First-principles data

Ti2Nb3C [C2]; r²SCAN; net magnetization: 0.0 μ_B/atom
MnFe2Pd [P4/mmm]; r²SCAN; net magnetization: 2.5 μ_B/atom
PtAu2ZrO5 [P-1]; r²SCAN (remark: the magnetic order is undecided); net magnetization: 0.0 μ_B/atom
TiMnRuGa [F-43m]; r2SCAN+rVV10; net magnetization: 0.0 μ_B/atom
VOs2 [I41/amd]; r²SCAN; net magnetization: 0.0 μ_B/atom
V2MoO7 [P4mm]; r2SCAN+U+rVV10; net magnetization: 0.0 μ_B/atom
Mg6Ti8N7 [P-31m]; r²SCAN; net magnetization: 0.0 μ_B/atom
TlAgRhMo2O3(PO4)3 [P21/m]; r2SCAN+U; net magnetization: 0.0 μ_B/atom